Computed values

Formula	Space group	Method	Result
MnSc₂In₂Al₃O₁₂	P-6m2	r²SCAN	net magnetization after relaxing the spin orientations 0.00 T; net magnetic moment per magnetic atom with unconstrained spin directions 0.00 Bohr magnetons
CuNiCoFeO4	P21/c	r²SCAN+U	calculated density 5.99 g/cc; signed distance to the hull of all other phases (positive above) 29 meV per atom
Mg₂PdPt	Fm-3m	r²SCAN	formation enthalpy -0.82 eV per atom
Ti₂GeO₂	C2/m	r²SCAN	formation enthalpy -2.21 eV per atom